{"compound": "bare m-ZrO2(-111) surface", "system": "S atom (bonded to H and C, and to Zr of the surface; donating an H bond to O) of intact adsorbed MeSH, surface coverage 0.75 nm⁻²", "method": "HSE06 ΔSCF on r2SCAN+rVV10 geometries", "remark": "not checked against measurements; at best metastable, as a reacted form is lower", "core-level S 2p3/2 binding-energy shift (relative to S bonded to H and C in gaseous MeSH) [eV]": -0.85}
{"compound": "bare TiN(100)", "system": "S atom (in OS; bonded to O, and to Ti of the surface) of reacted SOCl2 (split into OS (on Ti) and 2 × Cl (on Ti)), coverage 0.86 per nm²", "method": "PBEsol ΔSCF on r2SCAN+rVV10 geometries", "remark": "not checked against measurements; other products may be lower", "S 2p3/2 CLS after adding the surface's pre-adsorption work function (ref. S bonded to O and 2 Cl in SOCl2 gas) [eV]": -9.26}
{"compound": "bare monoclinic HfO2(-111)", "system": "S atom (in CH3S; bonded to C, and to 2 Hf of the surface; accepting an H bond from O) of reacted MeSH (split into CH3S (on Hf) and H (on O)), coverage 0.76 per nm²", "method": "r2SCAN ΔSCF on r2SCAN+rVV10 geometries", "remark": "not checked against measurements; other products may be lower", "core-level S 2p3/2 binding-energy shift (relative to S bonded to H and C in gaseous MeSH) [eV]": -2.68, "initial-state part of the S 2p3/2 shift (relative to S bonded to H and C in gaseous MeSH) [eV]": -0.36, "final-state (screening) part of the S 2p3/2 shift (relative to S bonded to H and C in gaseous MeSH) [eV]": -2.32}